First-principles data

F-terminated α-Al2O3(0001) (15.3 F/nm²), reaction Al(CH3COO)* + 2 F* → Al vacancy + AlF2(CH3COO)(g) at a top Al atom (originally bonded to 3 O and 3 F), 1.37 nm² supercell / r2SCAN+rVV10 (remark: not checked against measurements) / etch product desorption energy 3.67 eV